Calculated properties

formula; space group; method; Sommerfeld constant γ from r2SCAN [mJ/(mol K²)]
Sc2TiN3; I4/mmm; r²SCAN with the coupling to phonons; 4.55
Ni₂ThZr₅; Amm2; r²SCAN with the coupling to phonons; 54.51